titanium platinum nickel silicide (Ti2PtNiSi4) (Pm) by PBE => density of states within about 0.2 eV of the Fermi level 0.313 states/eV per atom
delta′-NbN (P6_3/mmc) by PBEsol => density of states within about 0.2 eV of the Fermi level 0.205 states/eV per atom
NaSn3 (Pm-3m), +2.4% uniaxial strain along [001], other dimensions held by PW91 => density of states within about 0.2 eV of the Fermi level 0.441 states/eV per atom
Ge2SbGaTe5 (P3m1), (0001) biaxial strain, ε∥ = +1.6%, ε⊥ = 0 by rev-vdW-DF2 => density of states within about 0.2 eV of the Fermi level 0.282 states/eV per atom, energy relative to the unstrained cell 4.119 meV/atom, mean in-plane stress, positive in tension 1.456 GPa